DFT results

Q: What does hybrid DFT (HSE06) give for monoclinic Bi1 La3 O6 [C2/m]?
A: The theoretical direct band gap is 4.14 eV.

Q: What does HSE06, with r2SCAN's spin-orbit correction give for scheelite-type ZrGeO4?
A: The theoretical bandgap of the photodiode absorber is 5.81 eV.

Q: What does hybrid DFT (HSE06) give for orthorhombic Ga1 La1 Te2 [Pmc21]?
A: The theoretical bandgap energy is 0.00 eV.

Task: estimate the phonons alone in r2SCAN, at 300 K result for cubic C1 Ga3 Zr3 [Fd-3m].
Answer: conduction-electron mean free path at 300 K calculated with r2SCAN plus any correction for spin-orbit interaction 2.2 nm and resistivity due to phonon scattering at 300 K, calculated with the r2SCAN functional and any correction for spin-orbit interaction 127.78 μΩ-cm

Q: What does hybrid DFT (HSE06) give for monoclinic Cu2 Se5 Sr2 Zr1 [C2/m]?
A: The volume per atom is 23.7 Å3/atom.

Q: What does r2SCAN+rVV10 give for rock-salt ZrC [Fm-3m]?
A: The magnetization M is 0.00 μB/atom.

Task: estimate the DD-RSH-CAM result for tetragonal Be1 Ca1 O2 [I-42d].
Answer: theoretical energy by which the lowest direct gap exceeds the band gap with the DD-RSH-CAM functional 0.00 eV

Task: estimate the r2SCAN+U result for Ca2VO3 [P-3m1].
Answer: bulk modulus B 137 GPa

Q: What does DFT (r2SCAN) give for orthorhombic Ni1 P1 Sc2 [Amm2]?
A: The E_f is -1.09 eV per atom.

Q: What does r2SCAN+rVV10 give for monoclinic Hf1 O1 Zr2 [C2/c]?
A: The volume per atom is 17.6 Å3/atom.

Task: estimate the DFT (r2SCAN) result for orthorhombic Ni1 Sn1 Sr1 [Pnma].
Answer: shear modulus G 25 GPa and Young modulus 65 GPa

Task: estimate the r2SCAN+rVV10 result for the (110) face of orthorhombic P4 S3 [Pnma].
Answer: surface energy σ 0.15 J/m2